Computed values

Ba1 P1 Se3 [P2_1/c, No. 14], +1.6% uniaxial deformation along [001], cell otherwise fixed
functional: GGA-PBEsol
calculated lowest direct bandgap: 2.123 eV

Al1 In1 O3 [R-3c, No. 167]
functional: GGA-PBE
hole eff. mass (directional harmonic avg.): 2.050 m0

Bi2 In1 S9 Sb3, freestanding sheet
functional: revPBE
calculated lowest direct bandgap: 1.075 eV

orthorhombic CaBr2, +2.4% biaxial strain parallel to (100), zero out-of-plane strain
functional: vdW-DF-cx
hole eff. mass (directional harmonic avg.): 0.893 m0
strain energy per atom: 5.777 meV atom⁻¹
average in-plane stress (σ_xx + σ_yy)/2 (tensile > 0): 1.118 GPa

Co10 Fe3 Pt1 [P3m1, No. 156], (0001) in-plane biaxial strain of -2%
functional: GGA-PBEsol
magnetic moment: 1.61 μB/atom

Cl1 O4 Rb1 [F-43m, No. 216]
functional: mBJ
remark: doubtful
hole eff. mass (directional harmonic avg.): 5.854 m0

Fe1 Ru1 [Pm-3m, No. 221], +2% biaxial strain parallel to (001), zero out-of-plane strain
functional: GGA-PBEsol
mean nearest-neighbour (NN) spacing: 2.564 Å
d_min(Ru–first shell): 2.564 Å
longest Ru–neighbour distance in the first coordination sphere: 2.564 Å

ordered MgS0.5Te0.5 [P4/mmm, No. 123]
functional: GGA-PBEsol
average volume per atom: 21.8 Å³ per atom